Ca2CuIn (P4/mmm), lattice fixed to that of Ca2AgIn by HSEsol (remark: doubtful) => avg. Fermi velocity v_F 4.825 10⁵ m/s
Ti2Rh (I4/mmm), (001) in-plane biaxial strain of -1.2% by DFT-HSE06 => avg. Fermi velocity v_F 5.628 10⁵ m/s, E_strain 4.438 meV per atom, average in-plane stress (tensile positive) -3.966 GPa
LaYCu2 (Fm-3m) by DFT-PBEsol (remark: doubtful) => avg. Fermi velocity v_F 3.466 10⁵ m/s
La2CaAl (P4mm) by vdW-DF-C09 => avg. Fermi velocity v_F 2.789 10⁵ m/s
MgLaPd2 (P4/mmm) by DFT-r2SCAN => avg. Fermi velocity v_F 5.949 10⁵ m/s, free-carrier plasma energy averaged over all directions 5.030 eV, ω_p (basal plane) 4.738 eV, c-axis Drude plasma frequency 5.569 eV, direction-averaged ρλ 13.88 10⁻¹⁶ Ω m², ab-plane ρ × λ 15.98 10⁻¹⁶ Ω m²
HfTaAl2 (P4/mmm) by DFT-r2SCAN (remark: doubtful) => avg. Fermi velocity v_F 5.617 10⁵ m/s
In2SnPb (I-4m2) by SOGGA (remark: doubtful) => avg. Fermi velocity v_F 9.837 10⁵ m/s
W3Ti (Fm-3m), on the lattice of W3Mo by DFT-HSE06 => avg. Fermi velocity v_F 6.717 10⁵ m/s
TaMoW2 (Fm-3m) by rMS-RPBEl (remark: doubtful) => avg. Fermi velocity v_F 8.192 10⁵ m/s
Hf2PdGa (Fm-3m) by DFT-PBEsol (remark: doubtful) => avg. Fermi velocity v_F 2.192 10⁵ m/s
ZrAgZn (P-6m2) by DFT-r2SCAN => avg. Fermi velocity v_F 4.208 10⁵ m/s, free-carrier plasma energy averaged over all directions 4.604 eV, ω_p (basal plane) 2.888 eV, c-axis Drude plasma frequency 6.850 eV, direction-averaged ρλ 12.34 10⁻¹⁶ Ω m², ab-plane ρ × λ 25.60 10⁻¹⁶ Ω m²
ordered HfIn0.5Ga0.5 (P4/mmm) by optB86b-vdW (remark: doubtful) => avg. Fermi velocity v_F 4.173 10⁵ m/s